compound & symmetry & case & method & result \\
\hline
orthorhombic CoNiSi$_{2}$ (010) surface & Pmn2$_{1}$ & 10.4-Å-thick slab & r²SCAN & WF 5.03 eV \\
orthorhombic Pt$_{2}$GeSi & Pmn2$_{1}$ & - & PET-OMAD-S (machine-learned potential) & atomic volume 15.5 A^3/atom \\
monoclinic InGa$_{2}$AlO$_{6}$ & Cm & neutral missing O atom (next to 2 Ga and 1 In), 30-site supercell, all Δμ = 0 relative to the elemental phases & MACE-MPA-0 (machine-learned potential) & formation energy 3.42 eV \\
rhombohedral GaAlAs$_{2}$ (11$\bar{2}$0) surface & R3m & 10.0-Å-thick slab & GGA-PBEsol & surface energy 0.75 J/m2 \\